Computed values

[optB88-vdW on rev-vdW-DF2 geometries] (111) face of bare silver, ordered monolayer of the phosphonic acid C10H6F17O3P (R-PO(OH)2 → RPO3H* + ½ H2, R = 1H,1H,2H,2H-perfluorodecyl), packing density 2.32 molecules/nm², 1 per supercell (remark: not checked against measurements): reaction energy per molecule (from the uncoated surface and the gas, negative if favourable) = -2.23 eV
[RPBE ΔSCF on r²SCAN+rVV10 geometries] bare Ru(0001), surface Ru atom (bonded to 9 Ru, and to N of the adsorbate; level with the adsorbate-free surface's top heavy atom) beside the adsorbed product of the step aniline → NHPh* + H* (aniline dissociates at a bond to H), coverage 0.99 per nm² (remark: its lab check passed, but had no case like this; the product may have lower forms): core-level Ru 3d5/2 binding energy (from the Fermi level, calibrated to one measured line) = 279.89 eV, core-level Ru 3d5/2 binding-energy shift (relative to the substrate's own line) = -0.11 eV
[r2SCAN meta-GGA] amorphous In-Zn oxide (In:Zn = 1:2), Zn atom (bonded to 4 O and 1 H; to 4 O without the defect; 1.74 Å from the defect) at an O vacancy holding two H (charge 0; as two H on metals; the missing O was bonded to 4 In; nearest metals In at 2.3 Å, In at 2.6 Å, In at 2.6 Å, In at 2.8 Å and Zn at 3.0 Å) (remark: such values missed their lab check; a learned potential made the glass): quadrupole coupling C_Q of ⁶⁷Zn = -13.5 MHz, field-gradient asymmetry η = 0.63
[B2GP-PLYP-D3(BJ)//ωB97X-D3(BJ)] the gas-phase dissociative electron attachment e⁻ + AsO(OH) → As(OH)⁻ + O (remark: not checked against measurements): thermochemical threshold energy at 0 K = 4.88 eV
[HSE06-D3(BJ)] α-cristobalite SiO2(101) surface with 4.9 NH2/nm², band of the Si-N stretch of NH bonded to Hf and Si (mixed with the motion of the slab's own bonds; one mode per cell) at the reacting site after the step N-H* + HfCl4 → N-HfCl3* + HCl, computational cell 1.6 nm² in area (remark: one of several forms of this termination; the product may have lower forms): mean length of the stretching bonds = 1.692 Å
[r²SCAN ΔSCF] a-In-Ga-O (cation ratio In:Ga = 1:1), Ga atom (neighbours O at 1.87, 1.90, 1.94 and 1.99 Å; H at 1.69 Å; nearest metal In at 3.10 Å; 1.69 Å from the defect) at interstitial H (charge -1; as H on metal; nearest metals Ga at 1.7 Å, In at 2.0 Å, In at 2.7 Å, Ga at 3.0 Å and In at 3.6 Å) (remark: not checked against measurements; a learned potential made the glass; usually not the lowest form at this charge; without the cell's charged background, about 0.2 eV higher per unit of positive charge): core-level Ga 2p binding-energy shift (relative to its element's mean in the defect-free film) = -0.58 eV
[DFT (PBEsol)] rutile TiO2 with 1 Sn for Ti in 16 formula units, stress-free, space group Cm, the ideal rutile cell's axes a ≤ b, single domain at 0 K and fixed strain (remark: the same calculation in r2SCAN+rVV10 missed its lab check; a very soft mode makes the permittivity uncertain along one axis; functionals disagree over twofold along one direction; functionals disagree on whether it's polar; the cell is polar, so this may be a frozen ferroelectric's response; undoped rutile TiO2 comes out much too soft): mean static permittivity = 1170, static permittivity along a = 580, static permittivity along b = 570, static permittivity along c = 2350
[PBE0-D3(BJ)//ωB97X-D3(BJ)] dissociative electron attachment to gas-phase CClI2 yielding Cl⁻ and CI2 (remark: not checked against measurements): thermochemical threshold energy at 0 K = -0.23 eV
[LC-ωPBE-D3(BJ)/SMD//B3LYP-D4] Si–Si backbond rupture by OH⁻ in an aqueous medium at a Si(111) site modeled as a SiF-Si corner of a Si10 cage with H termination, 3 added explicit waters, c(etchant) = 1 mol/L, along the associative path (remark: this method missed its lab check): Gibbs energy barrier at 25 °C (largest rise from the reactants or any minimum reached first) = 54.7 kJ/mol, log10 of the Eyring rate per bond in s⁻¹ (25 °C, 1 mol/L of etchant) = 3.2
[transition-state theory on rev-vdW-DF2//r²SCAN+rVV10] bare W(110), reaction HfCp2Cl2 → C10H9Cl2Hf* + H* (by C-H scission; HfCp2Cl2 = dichlorobis(cyclopentadienyl)hafnium) at a full inhibitor layer of bis(dimethylamino)dimethylsilane (bound by SiMe2(NMe2)2 → SiC4H12N* + C2H6N*; 1.3 per nm²), 1.48 nm² cell, gas at 10 Pa (remark: not checked against measurements; assumes that the H is carried off; the inhibitors move aside, over an unknown barrier; with estimated vibrations): log10 of the net rate per site in s⁻¹, ignoring competing reactions (150 °C) = -14.2, log10 of the net rate per site in s⁻¹, ignoring competing reactions (250 °C) = -11.9, log10 of the net rate per site in s⁻¹, ignoring competing reactions (350 °C) = -10.2
[LAK on r²SCAN geometries] Ga2O3 (amorphous), Ga atom (neighbours O at 1.83, 1.88 and 1.88 Å; H at 1.52 Å; nearest metal Ga at 3.03 Å; 1.52 Å from the defect) at interstitial H (charge -1; as H on metal; nearest metals Ga at 1.5 Å, Ga at 2.9 Å, Ga at 2.9 Å, Ga at 3.0 Å and Ga at 3.0 Å) (remark: such values missed their lab check; a learned potential made the glass; usually not the lowest form at this charge; includes a lasting rearrangement of the glass): quadrupole coupling C_Q of ⁷¹Ga = -29.0 MHz, field-gradient asymmetry η = 0.09
[rev-vdW-DF2] the reaction N2H4* + I* → NH2NH* + HI* on Mo(110): N-H distance in the transition state (breaking bond) = 2.35 Å, H-I distance in the transition state (forming bond) = 1.77 Å, magnitude of the transition state's imaginary frequency (rigid slab) = 255 cm-1, net Bader charge on the adsorbate in the transition state = -0.60 e, zero-point correction to the forward barrier = -0.24 eV
[r²SCAN+rVV10] Si(100) 2×1 with both atoms of every dimer bearing one H, etch step (*Si)2(*SiH)SiF + HF(g) + H2O(g) → (*Si)(*SiH)SiF2 + *SiH + H2O(g) (HF breaking the Si-Si back bond, with H2O as the proton's relay), periodic surface cell, 1.18 nm² in area (remark: the saddle covers only a later part of the step): Si-F distance at the transition state (a bond that the reaction forms) = 1.66 Å, O-H distance at the transition state (a bond that the reaction forms) = 0.99 Å, Si-H distance at the transition state (a bond that the reaction forms) = 1.99 Å, F-H distance at the transition state (a bond that the reaction breaks) = 1.60 Å, O-H distance at the transition state (a bond that the reaction breaks) = 1.09 Å, Si-Si distance at the transition state (a bond that the reaction breaks) = 3.04 Å
[LAK on r²SCAN geometries] amorphous oxide with a metal composition of In:Ga:Zn = 2:1:1, O atom (bonded to 2 In and 1 Zn; 3.70 Å from the defect) at an O vacancy holding two H (charge +2; as one H on metal and a hydroxyl; the missing O was bonded to 3 In and 1 Zn; nearest metals Zn at 1.8 Å, In at 2.1 Å, In at 2.4 Å, In at 2.4 Å and Ga at 3.8 Å) (remark: such values missed their lab check; a learned potential made the glass): quadrupole coupling C_Q of ¹⁷O = 2.59 MHz
[DFT (PBEsol)] Hf0.5Zr0.5O2 in the antipolar Pbca structure with a cation-site Si doping level of 6.25%, on a (001) polar-phase template at -1% epitaxial strain, in its own energetically favored orientation, one Hf15Zr15Si2O64 quasirandom configuration (remark: not checked against measurements): computed band gap (counting any defect levels) = 3.6 eV
[one-shot HSE06 on r²SCAN+rVV10 orbitals and geometries] free-standing (-101) slab of monoclinic (P21/c) HfO2 with 8 cation layers, 1 O removed per 35 Å² of each surface, with 2 F added in place of each (remark: not checked against measurements; the k-mesh can miss a band edge): electron affinity (from the bulk band edge, mean of both faces) = 3.70 eV